When the 10 O atoms (those within 4 Å of the defect) at an O vacancy holding one H (charge -1; as H on metal; the missing O was bonded to 2 In and 1 Ga; nearest metals Ga at 1.8 Å, In at 2.2 Å, In at 2.4 Å, Ga at 3.4 Å and Zn at 3.5 Å) in amorphous multicomponent oxide with In, Ga and Zn cations in a mole ratio of 3:1:2 is calculated with r²SCAN (remark: not checked against measurements; a learned potential made the glass; it may ionize in a larger cell; metals trap two of the electrons, and in HSE06 such forms are almost never as stable as charge +1; without the cell's charged background, about 0.2 eV higher per unit of positive charge), the average initial-state O 1s core-level binding energy shift relative to the same atoms in the defect-free structure is -0.22 eV.

We ran HSE06 (relaxed in HSE06) on an interstitial N2 molecule in amorphous In-Ga oxide (In:Ga = 1:5) (at a site beside a void where it rests at charge 0 as an N2 molecule, with N bonded to no metal, and N bonded to no metal, Fermi level at the conduction band minimum, against N2 gas) (remark: a learned potential made the glass; not checked against measurements; without dispersion; one site in one model) and found that its energy required to form the defect in charge state 0 is 1.48 eV.

We ran HSE06 on r2SCAN geometries on an O atom (neighbours Zn at 1.98 Å (which has 4 O), In at 2.04 Å (5 O), Zn at 2.10 Å (4 O), Zn at 2.11 Å (4 O); 2.33 Å from the defect) at interstitial H (charge 0; as H on metal; nearest metals Zn at 1.7 Å, Ga at 2.4 Å, Zn at 2.5 Å, Ga at 2.8 Å and In at 3.0 Å) in amorphous phase of InGaZnO₄ (270 K/ps quench) (remark: a learned potential made the glass; the structure isn't a minimum in HSE06; this form is never the stable one in HSE06) and found that its oxygen-17 isotropic hyperfine coupling (HFC) is -46.2 MHz, its ¹⁷O hyperfine principal value (smallest in magnitude) is -23.7 MHz, its principal value of A(¹⁷O) with the second-largest magnitude is -24.0 MHz and its oxygen-17 principal hyperfine parameter A of largest magnitude is -91.0 MHz.

When a surface W atom (bonded to 10 W, and to Al of the adsorbate; level with the adsorbate-free surface's top heavy atom; W-W 2.69 to 3.19 Å, W-adsorbate Al 3.19 Å) beside the adsorbed product of the step AlMe3 → AlMe2* + Me* on bare W(110) surface (coverage 0.88 per nm²) is calculated with PBEsol ΔSCF on r2SCAN+rVV10 geometries (remark: its lab check passed, but had no case like this; the product may have lower forms), the W 4f7/2 XPS peak position on a Fermi-referenced binding-energy scale calibrated with one measured line is 31.25 eV and the ΔBE(W 4f7/2) vs. the substrate peak is -0.14 eV.

We ran HSE06 on r2SCAN geometries on a Zn atom (bonded to 4 O; 3.25 Å from the defect) at an O vacancy holding one H (charge +1; as H on metal; the missing O was bonded to 1 In, 1 Ga and 1 Zn; nearest metals Zn at 1.8 Å, In at 2.2 Å, Ga at 2.7 Å, Zn at 3.3 Å and Zn at 3.7 Å) in amorphous multicomponent oxide with In, Ga and Zn cations in a mole ratio of 1:3:2 (remark: such values missed their lab check; a learned potential made the glass) and found that its ⁶⁷Zn quadrupolar coupling constant C_Q is 15.5 MHz.

We ran B3LYP-D4/C-PCM on the transition state in the aqueous oxidation of the Ge-Si bond of GeH(SiH3)2-SiH3 (a cluster model of SiGe) by peracetic acid (3 further explicit waters, etchant at 1 mol/L, one-step oxidation; at this point: Ge-O forms, Si-O forms, Ge-Si breaks, O-O breaks and H transfer) and found that its Ge–Si(leaving group) distance is 2.502 angstrom, its imaginary frequency magnitude is 482 1/cm, its Ge···O distance for the bond being formed is 2.665 angstrom and its attack angle relative to the bond to the leaving group is 42 °.

When a surface Ir atom (bonded to 9 Ir, and to F of the adsorbate; 1.3 Å below the adsorbate-free surface's top heavy atom) beside intact adsorbed BF3 on Ir(111)-(2×2)-O (θ = 1/4, fcc sites) (coverage 0.98 per nm²) is calculated with r2SCAN ΔSCF on r2SCAN+rVV10 geometries (remark: its lab check passed, but had no case like this; a bond of the surface opens), the Ir 4f7/2 XPS peak position on a Fermi-referenced binding-energy scale calibrated with one measured line is 60.51 eV, the ΔBE(Ir 4f7/2) vs. the substrate peak is -0.30 eV, the Ir 4f7/2 BE shift from the substrate line (initial-state part only) is -0.31 eV and the Ir 4f7/2 final-state shift vs. the substrate line is 0.01 eV.

We ran r2SCAN on HSE06 geometries on interstitial H in zinc-blende GaP (F-43m) (charge 0, spin 1/2, about C3v symmetry, nucleus: Ga with 4 P at 2.37 to 2.63 Å, with the most spin) (remark: this charge is never the stable one) and found that its N↑ − N↓ in the atom's Voronoi cell is 0.261 electrons.

When the etch step HBr(g) → Br (on 1 Zr) + H (on 1 O) (HBr splitting its H-Br bond, starting over Zr and O) on fluorinated monoclinic ZrO2(-111), with 18.0 F per nm² (1.33 nm² cell) is calculated with HSE06-D3(BJ)//r2SCAN+rVV10 (remark: not checked against measurements; the surface is metastable, as it has a lower form), the reactant adsorption energy (negative if bound) is -0.40 eV.

When the reaction MoCl5 → MoCl4* + Cl* at a full inhibitor layer of benzenethiol (bound by PhSH → C6H5* + S* + ½ H2; 2.0 per nm²) on bare Mo(110) (1.54 nm² cell) is calculated with optB88-vdW//r2SCAN+rVV10 (remark: not checked against measurements; other bonds change too; the inhibitors move aside, over an unknown barrier), the reaction energy to the adsorbed products, relative to the separated reactants is -3.77 eV.

We ran HSE06 on r2SCAN geometries on a Zn atom (bonded to 5 O; 3.94 Å from the defect) at interstitial H (charge -1; as a hydroxyl; nearest metals Zn at 2.4 Å, Ga at 2.5 Å, Zn at 2.6 Å, Ga at 2.7 Å and Zn at 2.7 Å) in amorphous multicomponent oxide with In, Ga and Zn cations in a mole ratio of 1:2:1 (remark: such values missed their lab check; a learned potential made the glass; it may ionize in a larger cell; metals trap two of the electrons, and in HSE06 such forms are almost never as stable as charge +1) and found that its ⁶⁷Zn quadrupolar coupling constant C_Q is 17.6 MHz.

When bis(ethylcyclopentadienyl)ruthenium adsorbed on a full inhibitor layer of ethanol (bound by EtOH + OH* → C2H5O* + H2O; 4.1 per nm²), less one molecule per cell, on amorphous TiO₂ with 4.1 OH/nm² (1.46 nm² cell, gas at 10 Pa) is calculated with transition-state theory on r2SCAN+rVV10 (remark: not checked against measurements; one patch of a glass that a learned potential made; with estimated vibrations), the log10 of the fractional coverage of physisorbed or chemisorbed intact molecules in equilibrium with the gas at 250 °C, not counting reactions is -7.6.

When the etch step (*O)3Si(OH) + H3PO4(g) → (*O)2Si(OH)(OPO(OH)2) + *OH (H3PO4 breaking the Si-O back bond) on α-cristobalite SiO2(101) with 4.9 single silanols per nm² (1.63 nm² cell) is calculated with rev-vdW-DF2//r2SCAN+rVV10 (remark: r2SCAN+rVV10 missed its lab check on barriers), the activation barrier relative to the adsorbed reactants is 1.33 eV, the transition-state energy relative to the separated reactants is 0.08 eV, the backward barrier is 0.00 eV and the overall activation energy (maximum energy increase from any state to any subsequent state) is 1.33 eV.

We ran HSE06 on a N-site vacancy (VN) in zinc-blende BN (charge 0, spin 1/2, about D2d symmetry, nucleus: N with 4 B at 1.53 to 1.56 Å, 1.53 Å from the atom with the most spin, mean of 8 alike) and found that its a_iso(¹⁴N) is 6.26 MHz, its nitrogen-14 anisotropic hyperfine parameter (A∥ − a)/2 is 0.94 MHz, its ¹⁴N quadrupole coupling constant e²qQ/h is 0.21 MHz, its quadrupolar asymmetry parameter ηQ is 0.71, its N↑ − N↓ in the atom's Voronoi cell is 0.016 electrons and its integrated s spin density inside the atomic PAW sphere is 0.002 electrons.

We ran rev-vdW-DF2 on the reaction Ti(CH3CH(CH3)O)3(CH3C(CH3)O)* → Ti(CH3CH(CH3)O)3* + CH3C(CH3)O* on Si-terminated C54-TiSi2(111) and found that its stretched Ti-O bond length in the TS geometry (bond breaking) is 2.81 angstrom, its magnitude of the imaginary frequency at the transition state in the rigid-slab approximation is 47 1/cm, its q_ads(TS), net Bader charge is -1.03 e and its ZPE difference between transition state and initial state is -0.02 eV.

We ran binary-encounter-Bethe (BEB) theory on Hartree-Fock orbitals with an ωB97M-V threshold on gaseous MeCpH (name: 1-methylcyclopentadiene) and found that its maximum total electron ionization cross section σ_max is 13.9 Å².

When CH₃C(CH₃)O* dissociation to CH₃CCH₃* + O* on the (110) face of the γ phase of TiAl, Al-terminated is calculated with harmonic transition-state theory on RPBE//rev-vdW-DF2 (remark: a lower minimum than the products' lies just after the saddle), the log10 of the backward rate constant in site⁻¹ s⁻¹ at 300 °C and unit coverages is 3.7.

When gaseous CH3CH(CH3)NCCHNC(CH3)CH3 (10 Pa in 100 Pa of N2) is calculated with unimolecular rate theory on ωB97M-V//PBE0-D3(BJ) (remark: this method missed its lab check on main-group rates; faster routes may be missing), the log10 of the upper limit to the total single-step unimolecular decomposition rate in s⁻¹ at 100 °C is -5.2, the log10 of the upper limit to the total single-step unimolecular decomposition rate in s⁻¹ at 200 °C is 0.3, the log10 of the upper limit to the total single-step unimolecular decomposition rate in s⁻¹ at 300 °C is 3.7, the log10 of the upper limit to the total single-step unimolecular decomposition rate in s⁻¹ at 400 °C is 5.6 and the conservative (lower-bound) decomposition temperature, total one-step unimolecular rate of 0.01 s⁻¹ is 155 °C.

We ran ωB97M-V/SMD//B3LYP-D4 with 12 explicit outer waters on aqueous [Al(C2O4)(H2O)4]⁺ (octahedral, singlet, ligand bound by 2 carboxyl O; ligand, in any protonation state: oxalate) and found that its total IAO charge on the outer water molecules is 0.57 e.

We ran HSE06 on r2SCAN geometries on a Ga atom (bonded to 4 O; 3.43 Å from the defect) at interstitial H (charge -1; as H on metal; nearest metals Zn at 1.6 Å, Zn at 1.8 Å, In at 2.9 Å, Zn at 3.0 Å and In at 3.3 Å) in amorphous multicomponent oxide with In, Ga and Zn cations in a mole ratio of 1:1:4 (remark: such values missed their lab check; a learned potential made the glass; usually not the lowest form at this charge) and found that its gallium-71 quadrupolar coupling C_Q is -18.9 MHz.

We ran transition-state theory on rev-vdW-DF2//r2SCAN+rVV10 on the etch step SF6(g) → 3 F (each on 2 Ag) + SF3 (near the surface, with no covalent bond to it), where the SF3 is held as a cation (SF6 breaking its S-F bond) on pristine Ag(111) surface (1.15 nm² cell) (remark: not checked against measurements; a structure isn't fully relaxed) and found that its log10 of the pseudo-first-order rate constant in s⁻¹ per free site, from the gas at 1 Torr and 25 °C is 4.4 and its log10 of the pseudo-first-order rate constant in s⁻¹ per free site, from the gas at 1 Torr and 250 °C is 4.4.

When the gas-phase EI fragmentation TaCl₅(AsH₃) + e⁻ → [TaCl₄(AsH₃)]⁺ + Cl + 2e⁻ is calculated with PBE0-D3(BJ)//ωB97X-D3(BJ) (remark: not checked against measurements), the thermochemical threshold Eth(0 K) is 10.45 eV.

When the vacancy–H complex (V_N–Hᵢ) in beta-Si₃N₄ (charge -1, spin 1/2, on the N site with 3 Si at a mean 1.74 Å, about C1 symmetry, nucleus: H with 2 Si at 1.58 to 1.71 Å, part of the defect, 1.58 Å from the atom with the most spin) is calculated with PBEsol on HSE06 geometries (remark: this charge is never the stable one), the ¹H Fermi contact coupling is 22.1 MHz, the ¹H anisotropic hyperfine constant b (A∥ = a + 2b) is -6.66 MHz and the N↑ − N↓ in the atom's Voronoi cell is 0.084 electrons.

When the gas-phase reaction CuCp(CO) → CuCp + CO is calculated with a collision-limit estimate on r2SCAN-D4//PBE0-D3(BJ) (remark: not checked against measurements), the log10 of the upper limit to the high-pressure-limit rate constant (s⁻¹) at 200 °C is -10.4, the log10 of the upper limit to the high-pressure-limit rate constant (s⁻¹) at 300 °C is -5.5 and the log10 of the upper limit to the high-pressure-limit rate constant (s⁻¹) at 400 °C is -2.0.

We ran r2SCAN molecular dynamics on one impact of a neutral 6.8 eV Xe atom on pristine Pt(111) (incident at 45° from the normal, on a line that passes 1.30 Å from Pt at the top and 0.93 Å from Pt at the top, slab at 0 K, depths below the host's highest atom, negative above it) (remark: one trajectory, not a mean) and found that its kinetic energy (KE) of the bombarding particle after 128.1 fs is 3.04 eV, its kinetic energy (KE) of the bombarding particle after 134.1 fs is 2.82 eV, its kinetic energy (KE) of the bombarding particle after 193.7 fs is 3.46 eV, its kinetic energy (KE) of the bombarding particle after 250 fs is 3.73 eV, its kinetic energy (KE) of the bombarding particle after 305.7 fs is 3.67 eV and its kinetic energy (KE) of the bombarding particle after 361.9 fs is 3.61 eV.

When the H–O complex (Hᵢ–Oᵢ) in alpha-Al₂O₃ (R-3c, rhombohedral) (in its lowest form at each charge) is calculated with DD-r2SCAN (remark: not checked against measurements), the relaxation volume of the defect with charge -1, electron chemical potential at the VBM is 12.3 Å3, the defect relaxation volume in charge state -1 at EF = E_CBM is 4.3 Å3, the biaxial strain coefficient of the formation energy ((001) plane, tensile strain positive) in charge state -1, Fermi energy at the valence-band maximum is -361 meV/%, the strain sensitivity of the defect formation energy under [100] uniaxial tensile stress, signed minimum over orientations (q = -1, Fermi level at VBM) is -223 meV/% and the max ∂E_form/∂ε for [100] uniaxial stress, tension positive, maximum taken over orientations, charge state q = -1, εF = VBM is -79 meV/%.

When an O atom (of a hydroxyl; neighbours Ga at 1.95 Å (which has 5 O), Zn at 2.10 Å (4 O), Zn at 2.10 Å (5 O); H at 1.000 Å; 1.0 Å from the defect) at interstitial H (charge +1; as a hydroxyl; nearest metals Ga at 2.4 Å, Zn at 2.5 Å, Zn at 2.5 Å, Ga at 2.7 Å and Ga at 2.8 Å) in amorphous Ga-Zn oxide (Ga:Zn = 2:1) is calculated with HSE06 on r2SCAN geometries (remark: such values missed their lab check; a learned potential made the glass), the C_Q (e²qQ/h) of ¹⁷O is -4.25 MHz and the ηQ is 0.68.

We ran r2SCAN+rVV10 on NH adsorbed on Ru(0001)-(2×2)-O with 0.25 ML O in hcp hollows (coverage 0.99 per nm², intact) (remark: not checked against measurements) and found that its adsorption energy (negative if bound) is -4.72 eV.

When an isolated pair of neutral N and Ir atoms (lowest electronic state found, spin-unrestricted) is calculated with scalar-relativistic r2SCAN, the total spin squared ⟨S²⟩ at an interatomic distance of 0.5 Å is 2.02, the total spin squared ⟨S²⟩ at an interatomic distance of 0.6 Å is 2.00, the total spin squared ⟨S²⟩ at an interatomic distance of 0.7 Å is 0.00, the total spin squared ⟨S²⟩ at an interatomic distance of 0.8 Å is 0.00, the total spin squared ⟨S²⟩ at an interatomic distance of 0.9 Å is 0.00 and the total spin squared ⟨S²⟩ at an interatomic distance of 1 Å is 0.00.

When Pca2₁ ZrO₂ with Ge on 12.5% of cation sites, the dopants filling neighbouring cation planes one after another along a (stress-free, Zr28Ge4O64 cell, uniform polarization reversal through the tetragonal structure) is calculated with r2SCAN+rVV10, the cell volume per cation at the saddle point is 33.51 Å3 and the computed bandgap energy (at the transition state) is 3.87 eV.

We ran HSE06 on a Te-on-O substitution (TeO) in baddeleyite-type HfO₂ (on the O site with 3 Hf neighbours at a mean 2.08 Å, net spin 0 μB at charge +2 and 1 μB at charge +1) (remark: it has rearranged away from the named sites; one charge is never the lowest (negative U)) and found that its generalised configuration coordinate offset ΔQ between the +2 and +1 charge states is 5.68 amu^½ Å and its peak atomic displacement for the +2/+1 charge-state pair is 0.36 angstrom.

When substitutional Re (ReC) in cubic diamond (C) (charge -1, no free-carrier scattering, 1e20 defects/cm³) is calculated with r2SCAN + T-matrix and Boltzmann transport (remark: this method missed its lab check on dopants that give free carriers), the lattice thermal conductivity at 300 K with a boundary scattering length of 20 nm is 61.6 W m-1 K-1, the lattice thermal conductivity at 300 K with a boundary scattering length of 100 nm is 164 W m-1 K-1 and the lattice thermal conductivity at 300 K with a boundary scattering length of 1000 nm is 301 W m-1 K-1.